Calculated properties

When N3 Nb1 Ta3 Zr2 (space group Cm) (+0.5% biaxial strain parallel to (001)) is calculated with r2SCAN meta-GGA, the lattice parameter a is 5.438 Å, the b-axis lattice constant is 9.368 Å, the cell length c is 5.015 Å, the density ρ is 11.18 g/cc, the average nearest-neighbour interatomic distance is 2.179 Å and the shortest Nb–X distance (X in the first shell) is 2.207 Å.